Q: What does transition-state theory on r2SCAN+rVV10 give for the reaction Si2H6(g) → SiH3* + SiH3* (dissociative adsorption) at the two atoms of one dimer (bare Si and bare Si) on H-precovered Si(001)-(2×1), reaction site excepted, with one Sn atom as the nearest non-bonded top-layer neighbour of like type (surface cell area 2.36 nm²) (remark: this method missed its lab check on barriers)?
A: The log10 of the rate constant in s⁻¹ from the adsorbed state at 800 °C is 10.6 and the log10 of the rate constant in s⁻¹ from the adsorbed state at 1000 °C is 10.9.